Computed values

Compound, Case, Method, Remark, Chemical shift ΔEb of the N 1s core level relative to N with 2 C and one Si as bonded neighbours in an isolated HSi(NMe2)3 molecule [eV]
NH2/NH-terminated β-Si3N4(0001) with 6.0 NH2 nm⁻² and 6.0 NH nm⁻², "N atom (in C2H7NSi; bonded to 2 C and Si) of the adsorbed product of the step N-H* + N-SiH(NMe2)2* → (N)2SiH(NMe2)* + HNMe2 (earlier: SiH(NMe2)3 binds at N-H and loses NMe2 as HNMe2), coverage 0.67 per nm²", HSE06 ΔSCF on r2SCAN+rVV10 geometries, not checked against measurements; the product may have lower forms, -1.38